Simulation summary

When an N atom (bonded to 4 Ga at 1.86 to 2.01 Å; 3.2 Å from the defect's centre; 6.0 Å into the GaN from the interface at the N face (000-1) of GaN) at an N vacancy (charge +3; 6.0 Å into the GaN from the interface at the N face (000-1) of GaN) in a stack of Si3N4 on the polar faces of GaN is calculated with HSE06 ΔSCF (remark: atoms' shifts narrowly missed their lab check; one small model of the interface), the N 1s binding energy shift referenced to the average in the interior of defect-free GaN is 1.34 eV.
When an O atom (neighbours Ga at 1.92 Å (which has 4 O), Ga at 2.15 Å (5 O), In at 2.17 Å (5 O), In at 2.26 Å (6 O)) in amorphous In-Ga-Zn-O (In:Ga:Zn = 2:3:1) (melt-quench model no. 7, without defects) is calculated with LAK ΔSCF on r2SCAN geometries (remark: not checked against measurements; a learned potential made the glass), the O 1s BE shift vs. mean O BE of the defect-free film is 0.41 eV.
We ran r2SCAN molecular dynamics on the recoil ejection of H from the surface of clean Si(100)-p(2×2) buckled-dimer surface after addition of 3.4 HF per nm² (T = 0 K, cell area A = 1.18 nm², E$_{recoil}$ = 3.698 eV, outward and ⊥ surface, H bound to 1 surface Si, height −0.08 Å relative to the topmost atom, single trajectory) and found that its potential energy gain after 2.14 fs is 1.11 eV, its potential energy gain after 4.97 fs is 2.52 eV, its potential energy gain after 9.25 fs is 3.13 eV and its potential energy gain after 15.4 fs is 3.38 eV.
When an O atom (bonded to 3 Ga; 2.87 Å from the defect) at an O vacancy holding one H (charge +1; as H on metal; the missing O was bonded to 1 In and 3 Ga; nearest metals Ga at 1.9 Å, Ga at 1.9 Å, Ga at 2.2 Å, In at 2.3 Å and Ga at 3.4 Å) in amorphous In-Ga-O with In:Ga = 1:2 is calculated with LAK on r2SCAN geometries (remark: such values missed their lab check; a learned potential made the glass), the ¹⁷O quadrupole coupling C_Q (eQV_zz/h) is -4.65 MHz.
When gallium diffusing by the vacancy mechanism in trigonal Ta$_{2}$C (tantalum carbide) (space group P$\bar{3}$m1) (substitutional on the Ta site, paired with V_Ta) is calculated with r²SCAN (remark: not checked against measurements; activation energies built on it missed their lab check), the migration barrier within the (001) plane is 3.61 eV, the E$_{m}$ (3D), upper bound is 5.47 eV and the energy of the highest solute–vacancy exchange transition state above the lowest-energy solute–vacancy pair is 3.61 eV.
We ran r2SCAN on r2SCAN+rVV10 geometries on the reaction Ta-O + H2S → Ta-SH + H-O of one molecule with one Ta-O bond in amorphous Ta2O5 (at the bond with the lowest transition state found) (remark: barely checked against measurements; a learned potential made the glass; probably about 0.2 eV too low, to judge by coupled cluster on molecules; the search is unsure in glasses with a metal; not counting bonds whose product is barely a minimum; the attacked bond doesn't fully break; a higher saddle may lie on the way; includes the molecule's move from another atom, where it may react more easily) and found that its activation energy E$_{a}$ from the lowest-energy pre-reaction state at the bond is 0.76 eV.
We ran ωB97M-V/SMD//B3LYP-D4 on the second intermediate in the aqueous cleavage of the Si-O bond of SiF3-OTi(OH)3 (a cluster model of a silicate of Ti) by HF with H3O⁺ (3 further explicit waters, etchant at 1 mol/L, its parts already together, associative path; at this point: adduct) and found that its Si-O Wiberg bond order (bond to the leaving group) is 0.51, its IAO net charge q(Si) of the central atom is 1.98 e and its IAO charge on the leaving O is -0.68 e.
We ran harmonic transition-state theory on optB88-vdW//rev-vdW-DF2 on the reaction H2* → 2 H* on Si-terminated NiSi2(111) precovered with 7.8 H per nm² (simulation cell of 1.15 nm² in the surface plane) (remark: the same calculation in rev-vdW-DF2 missed its lab check on clean surfaces' barriers; DFT didn't follow the whole path) and found that its log10 of the forward rate coefficient in s⁻¹ at 200 °C is -2.3, its log10 of the forward rate coefficient in s⁻¹ at 300 °C is -0.3, its log10 of the forward rate coefficient in s⁻¹ at 400 °C is 1.2, its 300 °C reverse rate constant per site at unit coverages, log10(k/s⁻¹) is 5.9 and its log10 of the unblocked reaction probability per gas-surface encounter at 300 °C (no blocking by the layer) is -11.7.
When the $\mathrm{N_{B}}$ defect in cubic BN (space group F$\bar{4}$3m) (total magnetic moment 1 μB for q = +1 and 0 μB for q = 0) is calculated with DD-r2SCAN, the (+1/0) charge transition level above the VBM is 3.25 eV and the (+1/0) charge transition level below the CBM is 3.42 eV.
When TS2 (Si–N hydrolysis assisted by H$_{3}$PO$_{4}$, SiCN model cluster SiF$_{3}$-N(CH$_{3}$)$_{2}$, aqueous phase) (3 further explicit waters, etchant at 1 mol/L, associative path; at this point: Si-O forms) is calculated with B3LYP-D4/C-PCM, the r(Si–N_leaving) is 1.955 Å, the imaginary frequency magnitude is 65 cm^-1, the length of the forming Si–O bond is 2.929 Å and the ∠(forming bond, bond to LG) is 84 deg.
We ran r2SCAN+rVV10 on rev-vdW-DF2 geometries on an ordered monolayer of the carboxylic acid C7H5F9O2 (R-COOH → RCOO* + H*, R = 1H,1H,2H,2H-perfluorohexyl, H* on a surface anion) on pristine (110) surface of rutile TiO$_{2}$ (areal density 3.49 nm⁻², 2-molecule supercell) (remark: not checked against measurements; sensitive to the slab's thickness; protons moved, so the layer isn't quite the equation's product) and found that its grafting energy per molecule from the vapour onto the ungrafted surface (favourable when negative) is -2.21 eV.
When OH adsorbed on Mo(110) precovered with 3.6 PF3 per nm² (1.12 nm² cell) is calculated with optB88-vdW//rev-vdW-DF2 (remark: the same calculation in rev-vdW-DF2 missed its lab check on clean surfaces), the ΔE$_{f}$ [H$_{2}$O(g)/H$_{2}$(g) reference] is -1.64 eV and the change in adsorbate binding energy from the clean surface (positive = weakened, negative = strengthened) is -0.17 eV.
When the aqueous acid–base equilibrium [Cr(C$_{6}$H$_{5}$O$_{7}$)(H$_{2}$O)$_{3}$] ⇌ H⁺ + [Cr(C$_{6}$H$_{5}$O$_{7}$)(OH)(H$_{2}$O)$_{2}$]⁻ (ligand, in any protonation state: citrate) is calculated with ωB97M-V/SMD//B3LYP-D4 with no outer waters and a literature proton hydration energy (remark: this method missed its lab check; the method's mean absolute error on like measurements is 4.1 log units), the acidity constant pK_a at 25 °C is 4.4 and the standard Gibbs free energy of reaction at 25 °C is 25.3 kJ mol⁻¹.
We ran PBE0-D3(BJ)/SMD//B3LYP-D4 on the aqueous cleavage of the Si-C bond of Si(OH)3-C6H5 (a cluster model of a low-k film, as made or after a plasma) by OH⁻ (3 further explicit waters, etchant at 1 mol/L, associative path) (remark: this method missed its lab check; B3LYP-D4 and ωB97M-V disagree, so the saddle may be misplaced) and found that its Δ‡G at 25 °C (greatest increase from the reactants or any preceding local minimum) is 121.3 kJ mol⁻¹ and its log10 k (Eyring, per bond, k in s⁻¹, 25 °C, 1 M etchant) is -8.5.
We ran RPBE//r2SCAN+rVV10 on the ligand transfer F* + BBr3 → Br* + BFBr2, which hands Br to a top Hf atom (originally bonded to 5 F and 1 O) on amorphous HfO$_{2}$ with 6.7×10¹⁴ F atoms/cm² (lateral cell area of 1.19 nm²) (remark: not checked against measurements; one patch of a glass that a learned potential made; the surface is metastable, as it has a lower form) and found that its E$_{ads}$ of the reactant prior to reaction (more negative = stronger binding) is 0.34 eV, its ΔE (separated reactants → separated products) is -0.29 eV, its energy of reaction from the isolated reactants to the adsorbed products, without desorption is 0.25 eV and its desorption energy of the product molecule is -0.54 eV.
When gaseous WCl (name: tungsten monochloride) is calculated with G0W0@ωB97X-D3(BJ)//ωB97X-D3(BJ) (remark: not checked against measurements), the binding energy of occupied level 7, counted from the highest, with levels of like energy grouped is 12.8 eV and the binding energy of occupied level 8, counted from the highest, with levels of like energy grouped is 23.9 eV.
We ran B3LYP-D4/C-PCM on the third transition state in the aqueous cleavage of the Si-H bond of Si(CH3)3-H (a cluster model of hydrogen-rich SiC or SiCO) by F⁻ (3 further explicit waters, etchant at 1 mol/L, associative path; at this point: H transfer) and found that its r(Si–H_leaving) is 4.767 Å and its imaginary frequency magnitude is 1341 cm^-1.
We ran GGA-PBEsol on wurtzite GaN alloyed with Ca and Hf at 8.33% and 8.33% of the cation sites, respectively ((0001) epitaxial film, biaxial strain of -2%, alloy modelled by one Ga$_{40}$Ca$_{4}$Hf$_{4}$N$_{48}$ SQS, spatially uniform P reversal passing through hexagonal BN-like layers) (remark: the same calculation in r2SCAN+rVV10 missed its lab check; real films switch at far lower fields) and found that its theoretical intrinsic coercivity from the steepest slope of the polarization-reversal path, forward is 41.5 MV/cm and its intrinsic E$_{c}$ from the steepest slope of the path (backward) is 38.4 MV/cm.
We ran LAK on r2SCAN geometries on a Zn atom (bonded to 3 O; to 4 O without the defect; 1.44 Å from the defect) at an O vacancy (charge 0; the missing O was bonded to 2 In and 2 Zn; nearest metals Zn at 1.4 Å, In at 1.8 Å, Zn at 1.9 Å, In at 2.5 Å and In at 3.5 Å) in amorphous In-Ga-Zn-O (In:Ga:Zn = 2:1:3) (remark: such values missed their lab check; a learned potential made the glass) and found that its QCC C_Q for Zn-67 is -15.7 MHz.
When an ordered monolayer of the amine C18H39N (R-NH2 → RNH2*, R = octadecyl) on bare Cu(110) substrate (areal density 3.72 nm⁻², 1-molecule supercell) is calculated with BEEF-vdW on rev-vdW-DF2 geometries (remark: this kind of calculation missed its lab check; such changes were mostly too negative; a thicker slab binds a little more weakly), the work function change upon coating is -2.18 eV.
We ran rev-vdW-DF2 on WF$_{6}$ adsorbed at the bare (100) facet of TaC (molecularly adsorbed at 0.78 per nm²) and found that its shortest bond length between an W atom of the adsorbate and an C atom of the surface is 2.08 Å.
When Se on O's site in Dy2O3 (space group Ia-3) is calculated with r²SCAN, the Bader charge of the Se atom in charge state +6 is 1.90 e, the Bader charge of the Se atom in charge state +4 is 0.79 e, the Bader charge of the Se atom in charge state +2 is -0.31 e, the Bader charge of the Se atom in charge state 0 is -1.23 e and the Bader charge of the Se atom in charge state -1 is -1.25 e.
We ran r²SCAN on migration of the $\mathrm{Ga_{Be}}$–$\mathrm{Va_{Be}}$ pair in bromellite (BeO) (path: the lowest for long-range travel within one plane, charge -1) (remark: not checked against measurements) and found that its barrier height for migration is 1.84 eV.
We ran PBEsol ΔSCF on r2SCAN+rVV10 geometries on a C atom (bonded to 3 H and Al; C-Al 2.01 Å; one of 2 alike) of intact adsorbed AlMe3 on β-Si3N4(10-10) with 4.5 NH2 and 4.5 NH per nm² (coverage 0.76 per nm²) (remark: not checked against measurements) and found that its ΔBE(C 1s) vs. C bonded to 3 H and Al in AlMe3(g) is -2.04 eV.
We ran HSE on the ($\mathrm{Cu_{i}}$–$\mathrm{N_{O}}$) defect complex in α-Al$_{2}$O$_{3}$ (space group R$\bar{3}$c) (charge +3, spin 3/2, about C1 symmetry, nucleus: O with 4 Al at 1.85 to 1.98 Å, 2.58 Å from the atom with the most spin) and found that its isotropic ¹⁷O HFCC is -5.00 MHz, its ¹⁷O anisotropic HFCC A$_{aniso}$ (A∥ = A$_{iso}$ + 2A_aniso) is -3.66 MHz, its ¹⁷O nuclear quadrupole coupling e²Qq/h is 2.68 MHz, its nuclear quadrupole coupling asymmetry η is 0.37, its atomic spin population (Voronoi partitioning) is 0.058 electrons and its N$_{s}$↑ − N$_{s}$↓ in the atom's PAW sphere is 0.002 electrons.
We ran r²SCAN on an O atom (bonded to 3 In and 1 Ga at 2.05 to 2.25 Å) in amorphous In-Ga-O with In:Ga = 2:1 (melt-quench model no. 8, without defects) (remark: such values missed their lab check; a learned potential made the glass) and found that its ¹⁷O quadrupole coupling C_Q (eQV_zz/h) is -3.22 MHz and its asymmetry parameter of the nuclear quadrupole interaction is 0.56.
We ran r²SCAN on Ca-doped zinc-blende ZnO (16.7% of cations replaced) (stress-free, Zn$_{40}$Ca$_{8}$O$_{48}$ SQS supercell, one configuration) (remark: the same calculation in HSE06 missed its lab check) and found that its calculated energy band gap (counting any defect levels) is 1.63 eV.
When H$_{3}$PO$_{4}$-mediated Si–N bond scission by water at the SiF$_{2}$-NH unit of the SiF$_{2}$NH(SiH$_{2}$NH)$_{2}$ ring (silicon nitride cluster model, aqueous phase) (microsolvated by 3 extra waters, 1 mol/L etchant, associative route) is calculated with ωB97M-V/SMD//B3LYP-D4 (remark: this method missed its lab check), the Gibbs free energy of the fourth transition state (2 H transfers) relative to the separated reactants at 25 °C is 20.6 kJ mol⁻¹, the free energy ΔG of the fourth reaction intermediate referenced to infinitely separated reactants (adduct, 25 °C) is -40.4 kJ mol⁻¹, the Gibbs energy of the fifth transition state relative to the separated reactants (Si-O breaks and 3 H transfers, 25 °C) is 35.7 kJ/mol, the Gibbs free energy of the fifth intermediate (adduct) relative to the separated reactants at 25 °C is 19.9 kJ mol⁻¹, the Gibbs energy of the sixth transition state relative to the separated reactants, H transfer, 25 °C is 24.4 kJ mol⁻¹ and the relative Gibbs energy of adduct IM6 at 25 °C (separated reactants = 0) is 9.9 kJ mol⁻¹.
When a parallel bilayer of GaSe-type AlSe on SnS2 in AbC CaaC stacking (anion positions in capital letters, lowest plane first, strained to remove the lattice mismatch) is calculated with optB86b-vdW (remark: not checked against measurements), the Δφ (electrostatic potential in vacuum, above minus below) is 28.9 mV.
We ran r2SCAN on r2SCAN+rVV10 geometries on a C atom (bonded to O and Co) of intact adsorbed CoCp(CO)2 on clean m-ZrO$_{2}$($\bar{1}$11) (coverage 0.75 × 10¹⁴ cm⁻²) (remark: less sure, as electrons probably drifted into a level that the hole pulls down) and found that its q$_{Bader}$(C) with the core hole (hole charge included) is 0.20 e and its number of electrons gained by the adsorbate on core-hole formation from Bader analysis, which overestimates the charge transfer is 0.24.
When the ($\mathrm{Al_{Zn}}$–$\mathrm{Al_{Zn}}$) defect complex in cubic ZnS (ground-state structure at each charge state q) is calculated with r²SCAN (remark: the pair may not be bound; not checked against measurements), the (+2/0) charge transition level above the VBM is 2.53 eV, the shift per unit pressure of the (+2/0) defect level measured from the valence band edge, E$_{T}$ − E$_{V}$ is -21 meV/GPa and the rate of change with pressure of E$_{C}$ − E$_{T}$ for the (+2/0) level is 79 meV/GPa.
When the $\mathrm{Au_{Ge}}$ defect in triclinic Ge$_{4}$Se$_{3}$S (space group P$\bar{1}$) (chemically ordered alloy, 2i lattice site, coordination shell of 1 S and 2 Se with mean radius 2.53 Å) is calculated with DD-RSH-CAM (remark: a charge may not be stable; a further charge may be stable; this method missed its lab check), the minimum stable charge state is -3 e.